formula & space group & functional & remark & net magnetic moment μ [μB/atom] \\
\hline
Sr$_2$La$_3$Cr$_2$Ti$_2$N$_{10}$ & I4/mmm & r²SCAN & the magnetic order is undecided & 0.0 \\
Ge$_2$S$_4$F & C2 & r2SCAN+rVV10 & - & 0.0 \\